First-principles data

At the DFT (PBEsol) level, an antimony-for-phosphorus substitution (Sb_P) in hexagonal V5P3 in P6_3/mcm (site fraction 1/12) shows a D(E) averaged from about 0.4 eV below to about 0.4 eV above E_F of 0.903 states/eV per atom.
At the hybrid DFT (HSE06) level, Mn substituting for Ti in Ti2Mo3Si3 in C2/c (1 in 8) shows a D(E) averaged from about 0.4 eV below to about 0.4 eV above E_F of 0.435 states/eV per atom, an electron spin polarization in an energy window around E_F of 1.93 %, a total magnetic moment per cell of 2.765 μB and a highest spin moment of any atom of 3.835 μB.
According to hybrid DFT (HSE06), a neutral missing tungsten atom (v_W) in rhombohedral ordered W1.5Mo1.5Al in R32 (simulation box of 32 atoms) has a D(E) averaged from about 0.4 eV below to about 0.4 eV above E_F of 0.392 states/eV per atom.
According to hybrid DFT (HSE06), rhombohedral Mo7Nb in R-3m has a D(E) averaged from about 0.4 eV below to about 0.4 eV above E_F of 0.404 states/eV per atom.
According to hybrid DFT (HSE06), trigonal Ti2ScBa3O9 in P-3m1 has a D(E) averaged from about 0.4 eV below to about 0.4 eV above E_F of 0.239 states/eV per atom, an electron spin polarization in an energy window around E_F of -84.68 % and a highest spin moment of any atom of 0.235 μB.
At the revTPSS level, cubic FeIn7Pt4 in Fd-3m (far configuration) shows a D(E) averaged from about 0.4 eV below to about 0.4 eV above E_F of 0.478 states/eV per atom, a total magnetic moment per cell of 6.038 μB and a highest spin moment of any atom of 3.122 μB.
According to optB88-vdW, a sulfur-for-nitrogen substitution (S_N) in hexagonal WNb2CN2 in P-6m2 (site fraction 1/8) has a D(E) averaged from about 0.4 eV below to about 0.4 eV above E_F of 0.278 states/eV per atom.
According to TM, a silver-for-magnesium substitution (Ag_Mg) in tetragonal InPd3Mg4 in P4/mmm (site fraction 1/16) has a D(E) averaged from about 0.4 eV below to about 0.4 eV above E_F of 0.337 states/eV per atom.
According to r2SCAN+SOC, rhombohedral Al6PtLa2Si4 in R-3m has a D(E) averaged from about 0.4 eV below to about 0.4 eV above E_F of 0.264 states/eV per atom.
According to DFT (r2SCAN), monoclinic Pt3VS3Se5 in Cm has a D(E) averaged from about 0.4 eV below to about 0.4 eV above E_F of 0.278 states/eV per atom, an electron spin polarization in an energy window around E_F of 52.77 % and a highest spin moment of any atom of 1.403 μB.
At the DFT (r2SCAN) level, an yttrium-for-lanthanum substitution (Y_La) in hexagonal Al3Ir2La in P6/mmm (site fraction 1/6) shows a D(E) averaged from about 0.4 eV below to about 0.4 eV above E_F of 0.507 states/eV per atom.
According to DFT (r2SCAN), a gold-for-manganese substitution (Au_Mn) in Heusler Co2MnSi in Fm-3m (site fraction 1/8) has a D(E) averaged from about 0.4 eV below to about 0.4 eV above E_F of 0.293 states/eV per atom, a total magnetic moment per cell of 40 μB and a highest spin moment of any atom of 3.273 μB.
At the DFT (PBEsol) level, a platinum-for-palladium substitution (Pt_Pd) in trigonal Al3Pd2IrY3 in P31m (site fraction 1/6) shows a D(E) averaged from about 0.4 eV below to about 0.4 eV above E_F of 0.697 states/eV per atom.
According to SOGGA11, orthorhombic Al6Ru in Cmcm has a D(E) averaged from about 0.4 eV below to about 0.4 eV above E_F of 0.276 states/eV per atom.
At the DFT (PBEsol) level, Al8As3PSb4 in R-3m shows a D(E) averaged from about 0.4 eV below to about 0.4 eV above E_F of 0.355 states/eV per atom and a ΔH_mix relative to Al2AsSb (R-3m) and Al2PSb (R-3m) of 3.135 meV/atom.
According to mBEEF, trigonal Al3GaN3As in P3m1 has a D(E) averaged from about 0.4 eV below to about 0.4 eV above E_F of 0.082 states/eV per atom.
According to hybrid DFT (HSE06), a neutral Y-on-Nb antisite in YNbAsO in P4/nmm (32-atom cell) has a D(E) averaged from about 0.4 eV below to about 0.4 eV above E_F of 0.311 states/eV per atom.
At the HISS level, a manganese-for-platinum substitution (Mn_Pt) in trigonal Zn3AuPt2Y3 in P31m (site fraction 1/6) shows a D(E) averaged from about 0.4 eV below to about 0.4 eV above E_F of 0.540 states/eV per atom, an electron spin polarization in an energy window around E_F of -1.37 %, a total magnetic moment per cell of 3.626 μB and a highest spin moment of any atom of 4.521 μB.
At the DFT (r2SCAN) level, a bismuth-for-rhodium substitution (Bi_Rh) in orthorhombic RhSr2BaO5 in Immm (site fraction 1/4) shows a D(E) averaged from about 0.4 eV below to about 0.4 eV above E_F of 0.301 states/eV per atom, an electron spin polarization in an energy window around E_F of -42.94 %, a total magnetic moment per cell of 2 μB and a highest spin moment of any atom of 0.455 μB.
According to hybrid DFT (HSE06), a neutral boron interstitial (B_i) in tetragonal Pd4Ca2PAs3 in P-4m2 (simulation box of 40 atoms) has a D(E) averaged from about 0.4 eV below to about 0.4 eV above E_F of 0.301 states/eV per atom.
At the DFT (r2SCAN) level, HfTi3As2P2 in P3m1 shows a D(E) averaged from about 0.4 eV below to about 0.4 eV above E_F of 0.379 states/eV per atom.
According to DFT (r2SCAN), tetragonal ZnFe2Hf2 in P4/mbm has a D(E) averaged from about 0.4 eV below to about 0.4 eV above E_F of 0.721 states/eV per atom, an electron spin polarization in an energy window around E_F of -4.12 % and a highest spin moment of any atom of 1.896 μB.
At the DFT (PBEsol) level, Ba substituting for Sr (site 3 of 3) in Sr7Bi3O2 in I4/mmm (1 in 14) shows a D(E) averaged from about 0.4 eV below to about 0.4 eV above E_F of 0.433 states/eV per atom.
According to DFT (PBEsol), a cadmium-for-indium substitution (Cd_In) in hexagonal InCu in P6_3/mmc (site fraction 1/12) (remark: doubtful) has a D(E) averaged from about 0.4 eV below to about 0.4 eV above E_F of 0.362 states/eV per atom.
According to MS-PBEl, a neutral P vacancy in SrCuP in P-6m2 (24-atom cell) has a D(E) averaged from about 0.4 eV below to about 0.4 eV above E_F of 0.313 states/eV per atom.
At the rev-vdW-DF2 level, a niobium-for-titanium substitution (Nb_Ti) in orthorhombic TiSi in Cmmm (site fraction 1/16) shows a D(E) averaged from about 0.4 eV below to about 0.4 eV above E_F of 0.601 states/eV per atom.
At the hybrid DFT (HSE06) level, a silver-for-platinum substitution (Ag_Pt) (next to 6 Zn) in orthorhombic Zn5Pt5La2 in Pmmm (site fraction 1/10) shows a D(E) averaged from about 0.4 eV below to about 0.4 eV above E_F of 0.386 states/eV per atom.
According to DFT (PBEsol), a neutral missing aluminum atom (v_Al) in hexagonal AlPdTi in P6_3/mmc (simulation box of 36 atoms) has a D(E) averaged from about 0.4 eV below to about 0.4 eV above E_F of 0.672 states/eV per atom.
According to DFT (PBEsol), an indium-for-tin substitution (In_Sn) in orthorhombic SnCuAg2 in Pmmn (12.5% In doping) has a D(E) averaged from about 0.4 eV below to about 0.4 eV above E_F of 0.272 states/eV per atom.
At the DFT (PBEsol) level, a platinum-for-copper substitution (Pt_Cu) (site 2 of 3) in orthorhombic GaCu3Sr4 in Pmm2 (site fraction 1/12) shows a D(E) averaged from about 0.4 eV below to about 0.4 eV above E_F of 0.651 states/eV per atom.
According to r2SCAN-L, an indium-for-cadmium substitution (In_Cd) in tetragonal Cd2RbCsSb2 in P4mm (site fraction 1/8) has a D(E) averaged from about 0.4 eV below to about 0.4 eV above E_F of 0.085 states/eV per atom.
At the DFT (r2SCAN) level, monoclinic GaRu2B in C2/c shows a D(E) averaged from about 0.4 eV below to about 0.4 eV above E_F of 0.392 states/eV per atom.